Computed values

| crystal | symmetry | system | functional | remark | result |
|---|---|---|---|---|---|
| nitrided SiO2/4H-SiC (polar faces) | - | C atom (bonded to 1 O at 1.44 Å and 3 Si at 1.92 to 1.95 Å; 0.7 Å into the 4H-SiC from the interface at the C face (000-1) of 4H-SiC) in a stack | r²SCAN ΔSCF on HSE06 geometries | atoms' shifts narrowly missed their lab check; one small model of the interface | E_B − ⟨E_B⟩ for C 1s (average taken inside the 4H-SiC) 2.29 eV |
| Si2N2O | Cmc21, no. 36 | vacancy-C pair (V_O–C_N), charge -1, atom: C with 3 Si at 1.75 to 1.76 Å, part of the defect | HSE06 ΔSCF on r²SCAN geometries | such values missed their lab check | C 1s XPS chemical shift vs. C on the N site (q = -1) 0.12 eV |
| bare Mo(110) surface | - | C atom (bonded to 2 H, O and C) of intact adsorbed SiMe3(OEt), coverage 0.89 per nm² | RPBE ΔSCF on r²SCAN+rVV10 geometries | not checked against measurements | core-level C 1s binding-energy shift (relative to C bonded to 2 H, O and C in gaseous SiMe3(OEt), after adding the adsorbate-free surface's work function) -0.95 eV |
| bare Ru(0001) | - | C atom (in C4H11OSi; bonded to 3 H and C) of reacted SiMe3(OEt) (split into C4H11OSi (on Ru) and CH3 (on Ru)), coverage 0.99 per nm² | RPBE ΔSCF on r²SCAN+rVV10 geometries | not checked against measurements; other products may be lower; the hole is probably overscreened in this small cell; a charge-transfer final state, so the main line may lie higher | core-level C 1s binding-energy shift (relative to C bonded to 3 H and C in gaseous SiMe3(OEt), after adding the adsorbate-free surface's work function) -0.70 eV |
| OH-terminated α-cristobalite SiO2(101) bearing 4.9 single Si–OH groups per square nanometer | - | C atom (in C2H6InO3; bonded to 3 H and O) of the adsorbed product of the step O-InMe2* + O3 → O-InMe(OOOMe)* (earlier: InMe3 binds at O-H and loses Me as CH4), coverage 0.61 per nm² | r²SCAN ΔSCF on r²SCAN+rVV10 geometries | not checked against measurements; the product may have lower forms | ΔE_B(C 1s) relative to gas-phase TMIn (C bound to 3 H and In) 2.72 eV; initial-state part of the C 1s shift (relative to C bonded to 3 H and In in gaseous InMe3) 2.58 eV; final-state (screening) part of the C 1s shift (relative to C bonded to 3 H and In in gaseous InMe3) 0.14 eV |
| bare CoSi2(111), ending in a Si-Co-Si trilayer | - | C atom (in CH3Cl2Si; bonded to 3 H and Si) of reacted SiMeCl3 (split into CH3Cl2Si (on Co and Si) and Cl (on Co and Si)), coverage 0.91 per nm² | r²SCAN ΔSCF on r²SCAN+rVV10 geometries | not checked against measurements; other products may be lower | core-level C 1s binding-energy shift (relative to C bonded to 3 H and Si in gaseous SiMeCl3, after adding the adsorbate-free surface's work function) -1.80 eV; initial-state part of the C 1s shift (relative to C bonded to 3 H and Si in gaseous SiMeCl3, after adding the adsorbate-free surface's work function) 0.25 eV; final-state (screening) part of the C 1s shift (relative to C bonded to 3 H and Si in gaseous SiMeCl3, after adding the adsorbate-free surface's work function) -2.05 eV |
| OH-terminated amorphous InGaZnO4 (6.9 OH nm⁻²) | - | C atom (in CO; bonded to O, and to O and In of the surface) of reacted CO (turned into CHO2 (with OH from the slab, on In and Zn)), coverage 0.86 per nm² | r²SCAN ΔSCF on r²SCAN+rVV10 geometries | not checked against measurements; one small patch, and a learned potential made the glass; the surface is metastable, as it has a lower form; other products may be lower; less sure, as electrons probably drifted into a level that the hole pulls down | C 1s core-level shift with respect to O-bound C in gaseous CO -3.54 eV; C 1s BE shift due to final-state effects, referenced to C bound to O in CO vapor -4.26 eV |
| bare W(110) | - | C atom (bonded to 2 H, O and C) of intact adsorbed BuOH, coverage 0.88 per nm² | PBEsol ΔSCF on r²SCAN+rVV10 geometries | not checked against measurements | core-level C 1s binding-energy shift (relative to C bonded to 2 H, O and C in gaseous BuOH, after adding the adsorbate-free surface's work function) -0.59 eV |
| hydroxylated (-111) surface of monoclinic HfO2 with 2.3 terminal and 2.3 bridging OH groups per nm² | - | C atom (in C9H17HfN2; bonded to H, 2 C and Hf; one of 5 alike) of the adsorbed product of the step O-H* + HfCp(NMe2)3 → O-Hf(C5H5)(NMe2)2* + HNMe2, coverage 0.76 per nm² | HSE06 ΔSCF on r²SCAN+rVV10 geometries | not checked against measurements; the product may have lower forms | C 1s core-level shift with respect to C bound to H, 2 C and Hf in gas-phase CpHf(NMe2)3 -0.30 eV |
| Si(100)-(2×1), with one H on each dimer atom | - | C atom (in C3H8N; bonded to 2 H, N and C) of the adsorbed product of the step Si-H* + Hf(NEtMe)4 → Si-NEtMe* + HfH(NEtMe)3, coverage 0.85 per nm² | HSE06 ΔSCF on r²SCAN+rVV10 geometries | not checked against measurements; the product may have lower forms | C 1s BE shift from C with 2 H, N and C as bonded neighbors in TEMAH vapor -0.71 eV |
| bare, unpassivated (110) NiAl | - | C atom (bonded to O and Cr; one of 4 alike) of intact adsorbed Cr(CO)6, coverage 1.08 per nm² | r²SCAN ΔSCF on r²SCAN+rVV10 geometries | not checked against measurements; at best metastable, as a reacted form is lower | binding-energy shift ΔE_b of the C 1s photoemission peak after adding the work function of the surface without adsorbates, taking C attached to O and Cr in gas-phase Cr(CO)6 as zero -2.44 eV; initial-state part of the C 1s shift (relative to C bonded to O and Cr in gaseous Cr(CO)6, after adding the adsorbate-free surface's work function) 0.23 eV; final-state (screening) part of the C 1s shift (relative to C bonded to O and Cr in gaseous Cr(CO)6, after adding the adsorbate-free surface's work function) -2.67 eV |
| (0001)-oriented α-Al2O3 with its surface hydroxylated to 15.3 bridging OH per nm² | - | C atom (in C2H6Al; bonded to 3 H and Al; C-Al 1.99 Å) of the adsorbed product of the step O-SiMe3* + Al2Me6 → O-Al2Me5* + SiMe4 (earlier: SiMe3(NMe2) binds at O-H and loses NMe2 as HNMe2), coverage 0.73 per nm² | r²SCAN ΔSCF on r²SCAN+rVV10 geometries | not checked against measurements; the product may have lower forms | core-level C 1s binding-energy shift (relative to C bonded to 3 H and Al in gaseous Al2Me6) -1.54 eV; initial-state part of the C 1s shift (relative to C bonded to 3 H and Al in gaseous Al2Me6) -0.75 eV; final-state (screening) part of the C 1s shift (relative to C bonded to 3 H and Al in gaseous Al2Me6) -0.79 eV |
| bare, unpassivated (10-10) AlN | - | C atom (bonded to 3 H and Ga, and to Al of the surface) of intact adsorbed GaMe3, coverage 1.08 per nm² | r²SCAN ΔSCF on r²SCAN+rVV10 geometries | not checked against measurements; partly dissociated, with a bond stretched by over 18%; at best metastable, as a reacted form is lower | E_B(C 1s) − E_B(C 1s, C bonded to 3 H and Ga in gas-phase GaMe3) -0.97 eV; initial-state part of the C 1s shift (relative to C bonded to 3 H and Ga in gaseous GaMe3) 0.47 eV; final-state (screening) part of the C 1s shift (relative to C bonded to 3 H and Ga in gaseous GaMe3) -1.44 eV |
| bare TiN(100) | - | C atom (bonded to O and 2 C) of intact adsorbed hexafluoroacetylacetone (enol), coverage 0.86 per nm² | r²SCAN ΔSCF on r²SCAN+rVV10 geometries | not checked against measurements; at best metastable, as a reacted form is lower | core-level C 1s binding-energy shift (relative to C bonded to O and 2 C in gaseous Hhfac, 1.23, 1.43 and 1.54 Å from its heavy neighbours, after adding the adsorbate-free surface's work function) -5.41 eV; initial-state part of the C 1s shift (relative to C bonded to O and 2 C in gaseous Hhfac, 1.23, 1.43 and 1.54 Å from its heavy neighbours, after adding the adsorbate-free surface's work function) -2.56 eV; final-state (screening) part of the C 1s shift (relative to C bonded to O and 2 C in gaseous Hhfac, 1.23, 1.43 and 1.54 Å from its heavy neighbours, after adding the adsorbate-free surface's work function) -2.85 eV |
| diamond (C) | - | Ge-vacancy complex (V_C–Ge_C), charge -2, atom: C with 3 C at 1.51 to 1.53 Å and 1 Ge at 2.00 Å, 2.0 Å from the defect | r²SCAN ΔSCF | such values missed their lab check | ΔBE(C 1s) vs. defect-free bulk -3.57 eV; initial-state term of ΔE_B(C 1s) (defective minus perfect crystal) -3.39 eV; final-state contribution to the C 1s core-level shift relative to the perfect crystal -0.18 eV |
| amorphous Si3N4 with 4.3 NH2 and 4.3 NH per nm² | - | C atom (in C6MoO6; bonded to O and Mo; 4.0 Å above the adsorbate-free surface's top heavy atom) of reacted Mo(CO)6 (turned into C6H2MoNO6 (with NH2 from the slab, on Si)), coverage 0.86 per nm² | PBEsol ΔSCF on r²SCAN+rVV10 geometries | not checked against measurements; one small patch, and a learned potential made the glass; the surface is metastable, as it has a lower form; other products may be lower | core-level C 1s binding-energy shift (relative to C bonded to O and Mo in gaseous hexacarbonylmolybdenum) -3.00 eV |
| hydroxylated m-ZrO2(-111) at a bridging OH coverage of 4.5 nm⁻² | - | C atom (in C12H33HfN4; bonded to 2 H, N and C; one of 4 alike) of reacted Hf(NEtMe)4 (turned into C12H33HfN4 (with H from the slab, on O and Zr)), coverage 0.75 per nm² | PBEsol ΔSCF on r²SCAN+rVV10 geometries | not checked against measurements; other products may be lower | C 1s BE shift from C with 2 H, N and C as bonded neighbors in TEMAH vapor -0.42 eV |
| 4H-SiC | - | C-B pair (C_i–B_C), 4H polytype, charge -1, on the C site with 4 Si at 1.89 Å, atom: C with 1 B at 1.45 Å and 3 Si at 1.78 to 1.93 Å, part of the defect | PBEsol ΔSCF on r²SCAN geometries | such values missed their lab check | ΔE_B(C 1s) relative to the perfect-crystal C site average -1.75 eV |
| bare, unpassivated (110) RuAl | - | C atom (bonded to 3 H and Al, and to Ru of the surface; one of 2 alike) of intact adsorbed AlMe3, coverage 1.00 per nm² | r²SCAN ΔSCF on r²SCAN+rVV10 geometries | not checked against measurements | C 1s binding energy shift relative to C bonded to 3 H and Al in gas-phase trimethylaluminum, with the work function of the adsorbate-free surface added -0.95 eV; initial-state part of the C 1s shift (relative to C bonded to 3 H and Al in gaseous AlMe3, after adding the adsorbate-free surface's work function) 1.83 eV; final-state (screening) part of the C 1s shift (relative to C bonded to 3 H and Al in gaseous AlMe3, after adding the adsorbate-free surface's work function) -2.78 eV |
| bare Rh(111) surface | - | C atom (bonded to 3 H and Si; C-Si 1.89 Å) of intact adsorbed SiMe3(NHSiMe3), coverage 1.01 per nm² | RPBE ΔSCF on r²SCAN+rVV10 geometries | not checked against measurements; at best metastable, as a reacted form is lower | core-level C 1s binding-energy shift (relative to C bonded to 3 H and Si in gaseous SiMe3(NHSiMe3), after adding the adsorbate-free surface's work function) -1.18 eV |
| bare Cu(111) surface | - | C atom (in C3H7Cl2Si; bonded to 2 H and 2 C) of reacted Si(nPr)Cl3 (split into C3H7Cl2Si (on Cu) and Cl (on Cu)), coverage 1.14 per nm² | r²SCAN ΔSCF on r²SCAN+rVV10 geometries | not checked against measurements; other products may be lower | core-level C 1s binding-energy shift (relative to C bonded to 2 H and 2 C in gaseous Si(nPr)Cl3, after adding the adsorbate-free surface's work function) -1.85 eV; initial-state part of the C 1s shift (relative to C bonded to 2 H and 2 C in gaseous Si(nPr)Cl3, after adding the adsorbate-free surface's work function) 0.22 eV; final-state (screening) part of the C 1s shift (relative to C bonded to 2 H and 2 C in gaseous Si(nPr)Cl3, after adding the adsorbate-free surface's work function) -2.07 eV |
| bare (010)-oriented β-Ga2O3 surface | - | C atom (in C2H3O2; bonded to 3 H and C) of reacted acetic acid (split into C2H3O2 (on Ga) and H (on O)), coverage 0.73 per nm² | r²SCAN ΔSCF on r²SCAN+rVV10 geometries | not checked against measurements; the surface is metastable, as it has a lower form; other products may be lower | C 1s binding energy minus that of C bonded to 3 H and C in gaseous AcOH 0.02 eV; initial-state C 1s binding energy shift with respect to C bound to 3 H and another C in gaseous AcOH 1.05 eV; core-hole screening contribution to the C 1s binding energy shift with respect to C bound to 3 H and another C in gaseous AcOH -1.03 eV |
| bare, unpassivated (001) surface of the C54 polymorph of TiSi2 | - | C atom (bonded to H and 2 C, and to Ti of the surface) of intact adsorbed MgCp2, coverage 0.64 per nm² | r²SCAN ΔSCF on r²SCAN+rVV10 geometries | not checked against measurements; the thin slab distorts; the surface is metastable, as it has a lower form; partly dissociated, with a bond stretched by over 18% | core-level C 1s binding-energy shift (relative to C bonded to H, 2 C and Mg in gaseous MgCp2, after adding the adsorbate-free surface's work function) -2.08 eV; initial-state part of the C 1s shift (relative to C bonded to H, 2 C and Mg in gaseous MgCp2, after adding the adsorbate-free surface's work function) 0.08 eV; final-state (screening) part of the C 1s shift (relative to C bonded to H, 2 C and Mg in gaseous MgCp2, after adding the adsorbate-free surface's work function) -2.16 eV |